Computed values

crystal  space group  functional  remark  E_f [eV/atom]
Pt2Pd2GeSi3  Pm, #6  DFT (PBE)  -  -0.56
LuScAl2O6  I-42m, #121  r2SCAN meta-GGA  -  -3.46
InAlO3  R32, #155  DFT (PBE)  -  -2.16
Zr3Si3N8  P-6, #174  PET-OMAD-S (machine-learned potential)  -  -1.21
KNaMgF4  I4mm, #107  revPBE+D3(BJ)  doubtful: it includes the strain energy of another functional's geometry  -3.07
Li2TaNbO6  R3, #146  DFT (PBEsol)  -  -2.76
PrCu3C2  P6/mmm, #191  LAK  doubtful: it includes the strain energy of another functional's geometry  0.61
W3VGeSi7  I4mm, #107  DFT (PBE)  -  -0.30